| compound | system | theory | remark | 200 °C forward rate constant, log10(k/s⁻¹) | 300 °C forward rate constant, log10(k/s⁻¹) | 400 °C forward rate constant, log10(k/s⁻¹) |
|---|---|---|---|---|---|---|
| splitting of surface-bound SiH$_2$I$_2$ into surface-bound SiHI$_2$ and H on the Ni/Si-terminated (111) face of NiSi already carrying 2.6 PF$_3$ adsorbates per square nanometer | 1.16 nm² cell | harmonic transition-state theory on optB88-vdW//rev-vdW-DF2 | the same calculation in rev-vdW-DF2 missed its lab check on clean surfaces' barriers; it may split as it lands; the barrier may be too high, as the path starts above the reactants' lowest state; the layer rearranges into a higher form than its reference, and a lower one may exist | 5.9 | 7.0 | 7.7 |